Computed values

PBEsol+D3(BJ) predicts that C20H8S2 [P2_1/c, monoclinic] (at 6 GPa) has a calculated smallest direct gap of 1.977 eV.
LDA predicts that URh2Ga2 [Fmmm] (remark: doubtful: it includes the strain energy of another functional's geometry) has a formation energy of -0.37 eV/atom.